Computed values

| Compound | System | Method | Remark | Result |
|---|---|---|---|---|
| gas-phase reaction of In(CH3)3 with CH3CH(CH3)OH to form In(CH3CH(CH3)O)(CH3)2 by proton transfer and CH4 elimination | - | r2SCAN-D4//ωB97X-D3(BJ) | the same calculation in ωB97M-V missed its lab check on activation energies | ΔH‡(298 K) relative to separated reactants on the singlet surface 9.6 kJ mol⁻¹ |
| gas-phase ligand exchange between Al(N(CH3)2)3 and Si2H6 yielding Al(N(CH3)2)2(SiH3) and SiH3N(CH3)2 | - | PBE0-D3(BJ)//ωB97X-D3(BJ) | not checked against measurements | ΔH‡(298 K) relative to separated reactants on the singlet surface 36.4 kJ mol⁻¹ |
| the gas-phase protolysis RuCp2 + CH3SH → Ru(CH3S)Cp + CpH | - | PW6B95-D3(BJ)//ωB97X-D3(BJ) | the same calculation in ωB97M-V missed its lab check on activation energies; the saddle lies below the separated products; part of the path wasn't followed, so the barrier may be higher | ΔH‡(298 K) relative to separated reactants on the singlet surface 169.0 kJ mol⁻¹ |
| oxygen atom transfer between Rh(CH2CHCH2)(CO)2 and N2O to give RhO(CH2CHCH2)(CO)2 and N2 in the gas phase | - | PBE0-D3(BJ)//ωB97X-D3(BJ) | the same calculation in ωB97M-V missed its lab check on activation energies; part of the path wasn't followed, so the barrier may be higher; a far lower saddle may exist | ΔH‡(298 K) relative to separated reactants on the singlet surface 199.6 kJ mol⁻¹ |
| the gas-phase protolysis Rh(C2H4)2(acac) + PH3 → Rh(C2H4)2(PH2) + Hacac | Hacac: acetylacetone (enol), acac: acetylacetonate | PBE0-D3(BJ)//ωB97X-D3(BJ) | the same calculation in ωB97M-V missed its lab check on activation energies; the saddle lies below the separated products | ΔH‡(298 K) relative to separated reactants on the singlet surface 58.1 kJ mol⁻¹ |
| gas-phase oxidative addition NbHCp2 + NH3 → NbH2(NH2)Cp2 | - | ωB97M-V//ωB97X-D3(BJ) | this method missed its lab check on activation energies | enthalpy of activation at 298 K (triplet pathway, from separated reactants) 203.0 kJ mol⁻¹ |
| the gas-phase oxidative addition RhCl(CO)2 + HF → RhHClF(CO)2 | - | ωB97M-V//ωB97X-D3(BJ) | this method missed its lab check on activation energies | ΔH‡(298 K) relative to separated reactants on the singlet surface 57.7 kJ mol⁻¹ |
| the gas-phase insertion Ti(CH3)Cl3 + SiCl2 → Ti(SiCl2CH3)Cl3 | - | PW6B95-D3(BJ)//ωB97X-D3(BJ) | the same calculation in ωB97M-V missed its lab check on activation energies | ΔH‡(298 K) relative to separated reactants on the singlet surface -4.1 kJ mol⁻¹ |
| oxidative addition [Ir(Me-amd)(CO)2] + CH3OH → [IrH(Me-amd)(CH3O)(CO)2] in the gas phase | Me-amd: N,N'-dimethylacetamidinate | ωB97M-V//ωB97X-D3(BJ) | this method missed its lab check on activation energies | ΔH‡(298 K) relative to separated reactants on the singlet surface 150.2 kJ mol⁻¹ |
| gas-phase protolysis Ir(acac)(cod) + (CH3)2NNH2 → Ir(CH3N(CH3)NH)(cod) + Hacac | Hacac: acetylacetone (enol), acac: acetylacetonate, cod: 1,5-cyclooctadiene | r2SCAN-D4//ωB97X-D3(BJ) | the same calculation in ωB97M-V missed its lab check on activation energies; the saddle lies below the separated products | ΔH‡(298 K) relative to separated reactants on the singlet surface 57.3 kJ mol⁻¹ |
| gas-phase protolysis Sc(acac)3 + HCl → Sc(acac)2Cl + Hacac | Hacac: acetylacetone (enol), acac: acetylacetonate | r2SCAN-D4//ωB97X-D3(BJ) | the same calculation in ωB97M-V missed its lab check on activation energies; the saddle lies below the separated products | ΔH‡(298 K) relative to separated reactants on the singlet surface -9.0 kJ mol⁻¹ |
| vapor-phase oxidative addition (OA) step MoCl4 + H2S → MoH(SH)Cl4 | - | r2SCAN-D4//ωB97X-D3(BJ) | the same calculation in ωB97M-V missed its lab check on activation energies | ΔH‡(298 K) relative to separated reactants on the singlet surface 84.6 kJ mol⁻¹ |